Simulation summary

| Formula | Space group | Case | Functional | Remark | Surface energy [J/m2] |
|---|---|---|---|---|---|
| CoSn2 (cobalt distannide) | I4/mcm | (101) slab, 4.1 Å slab | PBEsol | - | 1.00 |
| (11-20) ScAlN2 surface | P-6m2 | 3.5 Å slab | PET-MAD-S 1.6 (machine-learned potential) | - | 1.51 |
| (010) SnSiO4 surface | Cmmm | 12.7 Å slab | LDA | - | 1.46 |
| (110) B1 lead selenide surface | - | 17.5 Å slab | PBEsol | - | 0.42 |
| (010) In2AlP3 surface | Cc | 18.2 Å slab | LDA | doubtful: it includes the strain energy of another functional's geometry | 0.96 |
| pretulite (scandium phosphate) | - | (110) slab, 9.3 Å slab | PBEsol | - | 0.89 |
| (100) In2GaP3 surface | Imm2 | 4.0 Å slab | PBE+D3(BJ) | doubtful: it includes the strain energy of another functional's geometry | 0.76 |
| L12 MnPt3 | Pm-3m | (111) surface, 11.3 Å film | PBEsol | doubtful: it includes the strain energy of another functional's geometry | 2.01 |